* Rb2BiMoO4(PO4) [Ibca]: r²SCAN electron density of states mass 3.9 m_e, effective density of conduction states at 300 K 1.9e+20 per cm³, distance to the next conduction band 0.00 eV, hole mass 2.3 m_e, hole density of states mass 8.0 m_e, effective density of valence states at 300 K 5.7e+20 per cm³